## tetragonal Au5Zn3 intermetallic (space group P4/mmm)
r²SCAN results
unscreened Drude plasma energy: 7.98 eV
lowest principal unscreened plasma frequency: 6.93 eV
quasi-static Q_LSPR (−ε_1/ε_2) at 633 nm: 2.5
solar absorptance at zero transmittance: 18 %
visible transmittance T_vis at a film thickness of 10 nm: 40 %
spectral extent of optical hyperbolicity: 0.00 eV

## monoclinic Ba2Ir2Ga intermetallic (space group C2/c)
r²SCAN results
unscreened Drude plasma energy: 2.59 eV
lowest principal unscreened plasma frequency: 2.07 eV
lowest-energy plasmon: 11.19 eV
solar absorptance at zero transmittance: 52 %
visible transmittance T_vis at a film thickness of 10 nm: 26 %
spectral extent of optical hyperbolicity: 0.00 eV

## tetragonal MnCo2NiN (manganese cobalt nickel nitride) (space group P4/mmm)
r²SCAN results
unscreened Drude plasma energy: 3.44 eV
lowest principal unscreened plasma frequency: 3.11 eV
lowest-energy plasmon: 13.04 eV
solar absorptance at zero transmittance: 45 %
visible transmittance T_vis at a film thickness of 10 nm: 21 %
spectral extent of optical hyperbolicity: 0.00 eV

## monoclinic Ag8In2Ga intermetallic (space group C2/m)
r²SCAN results
unscreened Drude plasma energy: 7.22 eV
lowest principal unscreened plasma frequency: 7.01 eV
lowest-energy plasmon: 8.74 eV
quasi-static Q_LSPR (−ε_1/ε_2) at 633 nm: 1.3
solar absorptance at zero transmittance: 19 %
visible transmittance T_vis at a film thickness of 10 nm: 28 %

## orthorhombic Sc3PSe2 (space group Immm)
r²SCAN results
unscreened Drude plasma energy: 4.38 eV
lowest principal unscreened plasma frequency: 2.89 eV
lowest-energy plasmon: 1.81 eV
energy width of the transparent range above the plasmon: 0.00 eV
solar absorptance at zero transmittance: 56 %
visible transmittance T_vis at a film thickness of 10 nm: 68 %

## monoclinic La2Ag2In3 intermetallic (space group C2/m)
r²SCAN results
unscreened Drude plasma energy: 3.43 eV
lowest principal unscreened plasma frequency: 3.10 eV
lowest-energy plasmon: 11.46 eV
quasi-static Q_LSPR (−ε_1/ε_2) at 633 nm: 0.25
solar absorptance at zero transmittance: 40 %
visible transmittance T_vis at a film thickness of 10 nm: 26 %

## ScRhGa2 (space group Cmcm)
r²SCAN results
unscreened Drude plasma energy: 4.97 eV
lowest principal unscreened plasma frequency: 4.70 eV
lowest-energy plasmon: 15.60 eV
quasi-static Q_LSPR (−ε_1/ε_2) at 633 nm: 0.25
solar absorptance at zero transmittance: 41 %
visible transmittance T_vis at a film thickness of 10 nm: 33 %

## YPd6Al (space group P4/mmm)
r²SCAN results
unscreened Drude plasma energy: 3.94 eV
lowest principal unscreened plasma frequency: 3.82 eV
solar absorptance at zero transmittance: 43 %
visible transmittance T_vis at a film thickness of 10 nm: 17 %
spectral extent of optical hyperbolicity: 0.00 eV
average interband ε₂ between 800 and 2500 nm: 31

## hexagonal BaTa3Se6 (barium tantalum selenide) (space group P6_3/mcm)
r2SCAN+rVV10 results
unscreened Drude plasma energy: 1.95 eV
lowest principal unscreened plasma frequency: 1.14 eV
lowest-energy plasmon: 0.73 eV
energy width of the transparent range above the plasmon: 0.92 eV
solar absorptance at zero transmittance: 72 %
visible transmittance T_vis at a film thickness of 10 nm: 46 %

## cubic Ce3AlC (cerium aluminum carbide) (space group Pm-3m)
r²SCAN results
unscreened Drude plasma energy: 2.20 eV
lowest-energy plasmon: 8.25 eV
quasi-static Q_LSPR (−ε_1/ε_2) at 633 nm: 0.07
solar absorptance at zero transmittance: 46 %
visible transmittance T_vis at a film thickness of 10 nm: 30 %
average interband ε₂ between 800 and 2500 nm: 36

## orthorhombic MgPtGe (magnesium platinum germanide) (space group Pnma)
r²SCAN results
unscreened Drude plasma energy: 5.13 eV
lowest principal unscreened plasma frequency: 4.54 eV
lowest-energy plasmon: 17.43 eV
quasi-static Q_LSPR (−ε_1/ε_2) at 633 nm: 0.47
solar absorptance at zero transmittance: 37 %
visible transmittance T_vis at a film thickness of 10 nm: 32 %

## BaNiGe3 (space group I4mm)
r²SCAN results
unscreened Drude plasma energy: 4.58 eV
lowest principal unscreened plasma frequency: 3.75 eV
lowest-energy plasmon: 12.91 eV
solar absorptance at zero transmittance: 43 %
visible transmittance T_vis at a film thickness of 10 nm: 22 %
spectral extent of optical hyperbolicity: 0.00 eV